{"formula": "Si₂H₆* dissociating to SiH₃SiH₂* + H* on Ni/Si-terminated NiSi(111) at 1.3 iPr-amd/nm²", "case": "1.54 nm² cell, iPr-amd: N,N'-diisopropylacetamidinate", "xc": "r2SCAN+rVV10//rev-vdW-DF2", "remark": "the same calculation in rev-vdW-DF2 missed its lab check on clean surfaces' barriers; the layer rearranges into a higher form than its reference, and a lower one may exist; the barrier may be far too high, as the top wasn't joined to the reactant; any barrier to entering the layer is left out; no saddle, as the path falls straight to the products", "energy of the proposed path's top relative to the gas-phase reactant [eV]": -0.44}